## SrMgZnF6 in P312
r2SCAN results
calculated energy band gap: 6.1 eV

## Cd3MnS2Se2 in R-3m
HSE06 results
maximum spin magnetic moment on a single atom: 4.476 μB

## CsRbPdSi2 in P3m1
HSE06 results
E_form: -0.1 eV/atom

## NaLi5Se6 in R32
r2SCAN+D3(BJ) results
D(E) averaged from about 0.4 eV below to about 0.4 eV above EF: 0.319 states/eV per atom